Calculated properties

According to GGA-PBEsol, the (100) surface plane of Bi2OSc4 (I4/mmm, no. 139) (8.6 Å thick film) has a surface energy of 1.0 J/m².